{"compound": "gaseous (1,3-cyclohexadiene)(methylcyclopentadienyl)iridium (Ir(MeCp)(chd))", "system": "C atom (bonded to H, 2 C and Ir; C-C 1.44 to 1.52 Å, C-Ir 2.13 Å; one of 2 alike), isolated molecule", "method": "r2SCAN+rVV10", "bond length C-H [Å]": 1.09}